DFT results

Crystal  Space group  Functional  Result
ScZrRhZn  F-43m  r2SCAN meta-GGA  distance between the nearest scandium and rhodium atoms 2.85 Å; distance between the nearest scandium and zinc atoms 2.85 Å; distance between the nearest zirconium and rhodium atoms 2.85 Å
KLi2NpI6  R3  r2SCAN+rVV10  distance between the nearest lithium and iodine atoms 2.94 Å; distance between the nearest neptunium and iodine atoms 3.13 Å; distance between the nearest potassium and iodine atoms 3.36 Å
CeCdV2O8  I-4m2  r2SCAN meta-GGA  occupation n_3d per V atom 2.9; centre of gravity of the occupied V 3d states with respect to the top of the valence band -2.88 eV; occupation n_2p per O atom 4.8; centre of gravity of the occupied O 2p states with respect to the top of the valence band -1.86 eV
Ca3La  P4/nmm  r2SCAN meta-GGA  smallest lanthanum–lanthanum separation d_min 3.71 Å; smallest calcium–calcium separation d_min 3.87 Å
Mo2Pt  C2/m  r2SCAN meta-GGA  E_form -0.14 eV per atom
ordered YGe0.5Si0.5  Pmc21  r2SCAN meta-GGA  450 nm reflectance 44 %; 550 nm reflectance 43 %; 633 nm reflectance 41 %; 650 nm reflectance 41 %
Ca4BiTe2I  I4/mmm  HSE06 hybrid DFT  calculated direct band gap 1.67 eV; calculated band-gap energy (incl. SOC) 1.26 eV; calculated spin-orbit-corrected direct band-gap energy 1.26 eV
Cs2Fe2P3O8F7  Aea2  r2SCAN+U shifted to the HSE06 gap  n_a(589 nm) 1.59; refractive index along the b axis at 589 nm 1.59; refractive index n_c at 589 nm 1.55
Ti2VTe6  C2/m  r2SCAN+rVV10  elastic constant C11 42.0 GPa; elastic constant C12 23.6 GPa; elastic constant C13 20.2 GPa; elastic constant C22 87.4 GPa; elastic constant C23 16.1 GPa; elastic constant C33 76.7 GPa
LuNiF6  C2/m  r2SCAN+U  asymptotic Curie temperature 4.2 K
Fr2In3  I4/mmm  r2SCAN meta-GGA  occupation n_5s per In atom 1.2; normalized first moment of the occupied In 5s projected density of states about E_F -5.18 eV; occupation n_5p per In atom 2.2; normalized first moment of the occupied In 5p projected density of states about E_F -2.24 eV
LiTl2SbS4  I-4  r2SCAN+rVV10  VB1–VB2 splitting 0.43 eV
SrMgAsF  P4/nmm  r2SCAN with spin–orbit coupling  valence-band spin splitting 0.00 meV; spin-splitting coefficient α_VB 0.00 eV Å; SOC-induced conduction-band spin splitting 0.00 meV; k-linear conduction-band spin-splitting coefficient 0.00 eV Å
NH4PO2N2H4  P21/c  r2SCAN+rVV10  elastic constant C44 9.7 GPa; elastic constant C55 7.7 GPa; elastic constant C66 11.9 GPa; elastic constant C15 6.8 GPa; elastic constant C25 3.0 GPa; elastic constant C35 -1.7 GPa
Rh3Zn2  P4/mmm  r2SCAN meta-GGA  occupation n_4d per Rh atom 8.5; normalized first moment of the occupied Rh 4d projected density of states about E_F -2.34 eV; occupation n_3d per Zn atom 10; normalized first moment of the occupied Zn 3d projected density of states about E_F -6.88 eV
Zr2TiAuN  P4/mmm  r2SCAN meta-GGA  Fermi-level density of states 0.44 per eV per atom
MgNiSi2  P21/m  r2SCAN meta-GGA  K_0 114 GPa
Ca2Au3Sb  Pmm2  r2SCAN meta-GGA  bulk resistivity times mean free path along the axis where the product is largest 22.7 ×10⁻¹⁶ Ω m²
FrNa2SbS4  I-42m  r2SCAN+rVV10  distance between the nearest antimony and sulfur atoms 2.34 Å; distance between the nearest sodium and sulfur atoms 2.83 Å; distance between the nearest francium and sulfur atoms 3.52 Å
SrZnOSe  P63mc  r2SCAN meta-GGA  average atomic basin volume of strontium from Bader analysis 18.4 Å³; average atomic basin volume of zinc from Bader analysis 13.8 Å³; average atomic basin volume of oxygen from Bader analysis 18.0 Å³; average atomic basin volume of selenium from Bader analysis 32.4 Å³
Tl2UO2(TeO3)2  P21/c  r2SCAN+rVV10 shifted to the HSE06 gap  n (λ = 589 nm, E at 5° to c) 2.14; refractive index along the b axis at 589 nm 2.17; refractive index at 589 nm nearly parallel to a* 2.21
DyPd2Si2  I4/mmm  r2SCAN meta-GGA  Drude plasma frequency 5.63 eV; root-mean-square Fermi velocity 7.06 ×10⁵ m/s; ρ_0λ product 11.2 ×10⁻¹⁶ Ω m²; min. plasma freq. 4.80 eV; maximum Drude plasma frequency 7.00 eV; resistivity × MFP along the best axis 7.62 ×10⁻¹⁶ Ω m²
NbPd2Ge3  Pmc21  r2SCAN meta-GGA  unscreened Drude plasma frequency ħω_p 3.64 eV; smallest eigenvalue of the unscreened plasma frequency tensor 2.29 eV; lowest plasmon excitation energy 18.47 eV; opaque-surface solar absorptance α_sol 45 %; light transmittance τ_v of a 10 nm layer 23 %; width of the hyperbolic region 0.00 eV
Ni6Zn5Ge  Cmmm  r2SCAN meta-GGA  V/N 11.7 Å^3/atom